Computed values

HSE06 on r²SCAN geometries gives a Zn atom (bonded to 3 O at 1.86 to 1.91 Å) in low-density a-InGaZnO<sub>4</sub> (ρ = 5.24 g/cm³) (pristine structure from quench run 8) (remark: such values missed their lab check; a learned potential made the glass) a ⁶⁷Zn NMR quadrupolar coupling parameter C_Q of 54.7 MHz.